Simulation summary

tetragonal RDP / vdW-DF3-opt2 / lattice parameter a: 7.537 angstrom / cell parameter along the c axis: 7.219 angstrom; vs measured: a = 7.608, c = 7.296 Å (298 K)
rutile ruthenium(IV) oxide / PBE / lattice parameter a: 4.522 angstrom; vs measured: a = 4.51, c = 3.11 Å (tetragonal)